## BaSnO3 (Pm-3m), (110) surface, cubic perovskite structure, 17.5 Å slab, with a stepped cut in a cell of 5.84 × 8.27 Å, for the outermost O atom
r²SCAN results
remark: may depend on the slab's thickness
q$_{Bader}$: -1.27 e
minimum O-Sn distance: 1.942 Å

## NiSi (Pnma), (100) surface, MnP-type structure, axes b < a < c, 15.3 Å slab, with a stepped cut in a cell of 6.49 × 6.49 Å at 118°, on one of the slab's two faces, for the Si atom 0.13 Å below the outermost atom
r²SCAN results
remark: may depend on the slab's thickness
q$_{Bader}$: 0.36 e
minimum Si-Ni distance: 2.305 Å

## HfO2 (Pca21), (010) surface, polar orthorhombic structure, axes b < c < a, 20.1 Å slab, with a stepped cut in a cell of 5.24 × 10.10 Å, for the outermost O atom
r²SCAN results
q$_{Bader}$: -1.20 e
minimum O-Hf distance: 1.932 Å

## CaO (Fm-3m), (211) surface, 15.6 Å slab, with a stepped cut in a cell of 6.78 × 8.30 Å, for the O atom 0.05 Å below the outermost atom
r²SCAN results
q$_{Bader}$: -1.50 e
minimum O-Ca distance: 2.13 Å